Computed values

formula, symmetry, case, method, remark, result
clean Si(100)-p(2×2) with buckled dimers, -, "Ge2H6 adsorbed, 1.18 nm² supercell", transition-state theory on r2SCAN+rVV10, -, Arrhenius activation energy of molecular desorption (250 °C) 0.62 eV; log10 of the prefactor of molecular desorption in s⁻¹ (250 °C) 16.1; log10 of the rate constant of molecular desorption in s⁻¹ (150 °C) 8.6; log10 of the rate constant of molecular desorption in s⁻¹ (250 °C) 10.1; log10 of the rate constant of molecular desorption in s⁻¹ (350 °C) 11.0; log10 of the rate constant of molecular desorption in s⁻¹ (450 °C) 11.7
amorphous La2Si2O7, -, "reaction Si-O + H2O → Si-OH + H-O of one molecule with one Si-O bond, at one 1.61 Å bond picked for a low transition state, with the attacked Si bonded to 4 O, and the leaving O to 1 Si and 2 La at angles of 115° and 144° to the bond, with the molecule beside it, before it reacts", r2SCAN+rVV10, a learned potential made the glass; other bonds change too, distance from the attacked Si to the leaving O 1.60 Å; distance from the attacked Si to the molecule's O 3.01 Å; distance from the molecule's O to the transferred H 1.02 Å; distance from the leaving O to the transferred H 1.55 Å
Ir, Fm-3m, "Ti diffusion via vacancies, replacing iridium, with an iridium-site vacancy as its partner", optB86b-vdW on r2SCAN geometries, "the same calculation in r2SCAN missed its lab check on differences between solutes; a lower, disordered structure isn't counted", activation energy of diffusion with equilibrium vacancies 4.46 eV; activation energy of diffusion at a fixed vacancy concentration 2.70 eV
Cl transfer from adsorbed SiClF3 to the Mo/Si-terminated tetragonal MoSi2(110) surface to give SiF3* and Cl*, -, -, harmonic transition-state theory on rev-vdW-DF2, this method missed its lab check on barriers, "log10 of the forward rate constant in s⁻¹ (200 °C) 8.6; log10 of the forward rate constant in s⁻¹ (300 °C) 9.2; log10 of the forward rate constant in s⁻¹ (400 °C) 9.7; log10 of the backward rate constant in s⁻¹ (300 °C, per site at unit coverages) -1.9; log10 of the reaction probability per collision from the gas (300 °C) -3.0"
CsRh2As2, I4/mmm, r2SCAN structure, LAK, -, "product ρλ of resistivity and mean free path (constant mean free path, along a) 19.4 ×10⁻¹⁶ Ω m²; product ρλ of resistivity and mean free path (constant mean free path, along c) 155 ×10⁻¹⁶ Ω m²; product ρλ of resistivity and mean free path (constant mean free path, from the conductivity's mean over directions) 27.3 ×10⁻¹⁶ Ω m²"
free pair of neutral zirconium and technetium atoms, -, "collision treated classically, repulsive wall only, lowest state found, as a function of relative translational energy", scalar-relativistic LDA, not checked against measurements, momentum-transfer cross section (at 100 eV) 4.31 Å²; momentum-transfer cross section (at 300 eV) 2.95 Å²; momentum-transfer cross section (at 1000 eV) 1.71 Å²; momentum-transfer cross section (at 3000 eV) 0.900 Å²
Mo at an W site in a-WSi2, -, averaged over the different sites, RPBE on r2SCAN geometries, not checked against measurements; a learned potential made the glass, substitution energy (against bulk Mo and bulk W) -0.45 eV
reaction MoCp(CO)2* → Mo(CO)2* + (Cp)* on Mo(110) precovered with 11.4 O per nm², -, surface cell area 1.75 nm², harmonic transition-state theory on optB88-vdW//rev-vdW-DF2, "the same calculation in rev-vdW-DF2 missed its lab check on clean surfaces' barriers; the layer has a lower arrangement that the search missed; the barrier may be far too high, as the path may not begin at the reactant's lowest pose", log10 of the forward rate constant in s⁻¹ (200 °C) -23.9; log10 of the forward rate constant in s⁻¹ (300 °C) -17.0; log10 of the forward rate constant in s⁻¹ (400 °C) -12.2
gas-phase reaction MoO(NMe2)4 → MoO(NMe2)3 + NMe2, -, -, ωB97M-V//PBE0-D3(BJ), "not checked against measurements; unsure, as CCSD(T) disagrees", bond dissociation enthalpy at 298 K 119.3 kJ/mol; Gibbs energy of reaction at 298 K and 1 bar 59 kJ/mol; Gibbs energy of reaction at 500 K and 1 bar 18 kJ/mol; Gibbs energy of reaction at 700 K and 1 bar -21 kJ/mol
Ni(tmeda)(C2H4)Cl adsorbed on Al/Ni-terminated NiAl(110), -, tmeda: tetramethylethylenediamine, r2SCAN+rVV10//rev-vdW-DF2, "the same calculation in rev-vdW-DF2 missed its lab check; a bond is so stretched that an adsorbate may be little more than its pieces; some starts fell apart, so it may be short-lived", "formation energy (against Ni(s), CH4(g), NH3(g), HCl(g) and H2(g)) 6.64 eV"
a-In–Ga–Zn–O with cation ratio In:Ga:Zn = 5:1:3, -, "O atom (neighbours Zn at 1.89 Å (which has 3 O), In at 2.18 Å (5 O), In at 2.27 Å (5 O), In at 2.27 Å (5 O); 2.61 Å from the defect) at an O vacancy (charge +2; the missing O was bonded to 2 In and 2 Zn; nearest metals Zn at 2.3 Å, In at 2.6 Å, Zn at 2.8 Å, In at 2.8 Å and Ga at 3.1 Å)", LAK with a full core hole on r2SCAN geometries, such values missed their lab check; a learned potential made the glass; includes a lasting rearrangement of the glass, shift of the onset of the O K-edge absorption (relative to the same atom without the defect) 0.00 eV; shift of the centroid of the O K-edge absorption (relative to the same atom without the defect) -0.11 eV
O-site Cl in amorphous In-Ga mixed oxide ([In]:[Ga] = 1:1), -, O site originally coordinated by two Ga at 1.98 and 2.04 Å and two In at 2.16 and 2.54 Å, DFT-r2SCAN, a learned potential made the glass; not checked against measurements; one site in one model, "reaction energy of filling the O vacancy (negative if favourable) (from ½Cl2, charge 0 when empty and +1 when filled, Fermi level at the conduction band minimum) -2.67 eV; reaction energy of filling the O vacancy (negative if favourable) (from ½Cl2, charge +2 when empty and +1 when filled, Fermi level at the conduction band minimum) -2.56 eV"
freestanding ZnO thin film with (110) surfaces and 7 cation layers derived from the Fm-3m rocksalt structure, -, bare surfaces, HSE06 on r2SCAN+rVV10 geometries, this method missed its lab check; it may have no barrier to the lower form; only metastable; the k-mesh can miss a band edge, "ionisation energy (from the bulk band edge, mean of both faces) 6.28 eV"
clean (100) surface of MgO, -, "N atom (bonded to 2 H and C, and to Mg of the surface) of intact adsorbed aniline, adsorbed at an areal density of 0.71/nm²", PBEsol ΔSCF on r2SCAN+rVV10 geometries, not checked against measurements, core-level N 1s binding-energy shift (relative to N bonded to 2 H and C in gaseous aniline) -0.20 eV
a 5-layer stack of MoS2 in AbA BcB AbA BcB CbC stacking, -, "sites lettered from the bottom, anions in capitals", HSE06 on r2SCAN+rVV10 geometries, not checked against measurements, valence band maximum relative to the vacuum above (at Γ) -5.775 eV; share of the valence band maximum on layer 1 from the bottom 6 %; share of the valence band maximum on layer 2 from the bottom 27 %; share of the valence band maximum on layer 3 from the bottom 36 %; share of the valence band maximum on layer 4 from the bottom 26 %; share of the valence band maximum on layer 5 from the bottom 6 %
reaction Ta((CH3)3CN)(CH3NCH2)(N(CH3)2)2* → Ta((CH3)3CN)(N(CH3)2)2* + CH3NCH2* on Si-terminated TaSi2(10-12), -, -, RPBE//rev-vdW-DF2, this method puts whole depositions too far uphill, reaction energy (each species adsorbed separately) -0.74 eV